Simulation summary

Task: estimate the optB86b-vdW result for Tl2TeO3 (space group C2).
Answer: total magnetic moment per atom 0.00 μB/atom

Q: What does r2SCAN give for Al2ScBC2O2 (space group P-3m1)?
A: The enthalpy of formation is -1.67 eV/atom.